Computed values

Task: estimate the DFT-r2SCAN result for an H atom (neighbours Ga at 1.63 Å (which has 3 O), In at 2.15 Å (4 O); nearest O at 2.79 and 2.80 Å) at an O vacancy holding one H (charge +1; as H on metal; the missing O was bonded to 2 In and 1 Ga; nearest metals Ga at 1.8 Å, In at 2.3 Å, In at 2.7 Å, Zn at 3.2 Å and In at 3.5 Å) in low-density a-InGaZnO4 (ρ = 4.75 g/cm³) (remark: such values missed their lab check, which had only other elements; a learned potential made the glass).
Answer: ²H quadrupole coupling constant C_Q 0.065 MHz and electric field gradient asymmetry parameter 0.24

Task: estimate the HSE06 on r²SCAN geometries result for an H atom (of a hydroxyl; nearest O at 0.970 and 2.37 Å; its O has Zn at 2.02 Å (which has 4 O), In at 2.21 Å (6 O), Zn at 2.26 Å (5 O)) at interstitial H (charge +1; as a hydroxyl; nearest metals Zn at 2.5 Å, Zn at 2.7 Å, Zn at 2.8 Å, In at 2.9 Å and Ga at 3.6 Å) in In-Ga-Zn oxide (amorphous, 4:2:3 metal atomic ratio) (remark: such values missed their lab check, which had only other elements; a learned potential made the glass).
Answer: ²H quadrupole coupling constant C_Q 0.289 MHz and electric field gradient asymmetry parameter 0.01